ScPd4Au5 [P-1], (001)-oriented surface, 12.1 Å thick
functional: r2SCAN+SOC
remark: doubtful: it includes the strain energy of another functional's geometry
E_surf: 1.37 J/m2

Cd2Hg3S3Se2 [Imm2], (010)-oriented surface, 6.3 Å thick
functional: HSE06 hybrid DFT
electron affinity: 4.25 eV

Ti4GaC2As [P-6m2], Ta_Ti center (site 2 of 2), on 1 of 16 sublattice sites
functional: r2SCAN+SOC
remark: doubtful: it includes the strain energy of another functional's geometry
substitutional energy: 0.23 eV

RbGaCr2O8 [C2/m], Nb_Cr center, on 1 of 6 sublattice sites
functional: HSE06 hybrid DFT
unit-cell parameter a: 8.985 Å
cell parameter along the b axis: 5.485 Å
cell parameter along the c axis: 8.096 Å
average nearest-neighbor distance at the 4-coordinate dopant site: 1.839 Å
relative variation of the volume per atom: 2.865 %

ZrCu2Sn [P63/mmc], Hf_Zr center, on 1 of 8 sublattice sites
functional: r2SCAN meta-GGA
unit-cell parameter a: 4.291 Å
cell parameter along the c axis: 8.432 Å
average nearest-neighbor distance at the 14-coordinate dopant site: 2.998 Å
relative variation of the volume per atom: -0.204 %

Sc4PtNi3 [R-3m], (11-20)-oriented surface, 8.9 Å thick
functional: r2SCAN+rVV10
remark: doubtful: it includes the strain energy of another functional's geometry
E_surf: 1.58 J/m2

MgPtSi [Pnma], Sn_Si center, on 1 of 16 sublattice sites
functional: DFT (PBEsol)
D(E) averaged from about 0.4 eV below to about 0.4 eV above E_F: 0.301 states/eV per atom

potassium cuprate(III) [Cmcm], (100)-oriented surface, 11.2 Å thick
functional: HSE06 hybrid DFT
VBM depth below vacuum: 5.01 eV

In4GaAs5 [I-4m2], (100)-oriented surface, 4.2 Å thick
functional: r2SCAN meta-GGA
electron affinity: 3.86 eV

ZrMoN2 [R-3], Sc_Zr center (site 2 of 2), on 1 of 12 sublattice sites
functional: HSE06 hybrid DFT
D(E) averaged from about 0.4 eV below to about 0.4 eV above E_F: 0.224 states/eV per atom

NiCuAl2 [Fm-3m]
functional: PBEsol+DMFT
computed band gap: 0.00 eV

YLuBi2O8 [C2]
functional: HSE06 hybrid DFT
Voigt–Reuss–Hill shear modulus: 48.80 GPa
Young's modulus (Voigt–Reuss–Hill average): 131.4 GPa
Poisson's ratio (Hill): 0.347
isotropic aggregate V_P: 4.889 km s⁻¹
polycrystalline shear wave velocity: 2.369 km s⁻¹
θ_D^el: 338.1 K